Calculated properties

## Nb₅CoRu₅Pt (Imm2, no. 44)
r2SCAN results
remark: doubtful: the cell and its end members may not have kept one structure
mixing energy relative to Nb₅Ru₆Pt and Nb₅Co₆Pt in the Immm structure: -5.171 meV/atom